Simulation summary

At the HSE06 level, AlHo2LuS6 [R3] (remark: 4f levels left out) shows a calculated Eg of 3.04 eV.

According to r²SCAN, ilmenite MgO3Sn has a mass density of 5.62 g cm⁻³, an energy relative to the most stable decomposition products of 9 meV/atom and a cohesive energy per atom of 5.01 eV atom⁻¹.

According to r2SCAN+rVV10, BiInPo3 [R3m] has a V/N of 35.1 Å3/atom.

According to r2SCAN+rVV10, Cl3Tc [C2/m] has a formation energy from the elements of -0.96 eV atom⁻¹.

According to r2SCAN+rVV10, Cs2Se [Fdd2] has a formation energy from the elements of -1.24 eV atom⁻¹.

According to r²SCAN, PdAg2Ga6 [P-3m1] has a shear modulus of elasticity of 9 GPa and a Young's modulus (Y) of 26 GPa.

According to r²SCAN, GaGeLi2 [P6_3/mmc] has a V/N of 17.3 Å3/atom.

At the r2SCAN+rVV10 level, Zn2(OH)4·5H2O [C2] shows a formation energy from the elements of -1.12 eV atom⁻¹.

According to PBE, GeRhTa [Pnma] has a formation energy from the elements of -0.54 eV atom⁻¹.

At the r²SCAN level, Cu5Ni5Y2 [Pmmm] shows a mass density of 7.93 g cm⁻³, an energy relative to the most stable decomposition products of 1 meV/atom, a cohesive energy per atom of 4.50 eV atom⁻¹ and a total density of states (TDOS) at EF of 0.56 per eV per atom.

At the r²SCAN level, As4Mn3Ni5 [Pm] shows a net magnetic moment μ of 0.00 μB/atom.

According to r²SCAN, ordered Zr0.5Ti0.5Se [P2_1/m] has a mass density of 6.42 g cm⁻³, an energy relative to the most stable decomposition products of 56 meV/atom, a cohesive energy per atom of 5.22 eV atom⁻¹ and a total density of states (TDOS) at EF of 0.36 per eV per atom.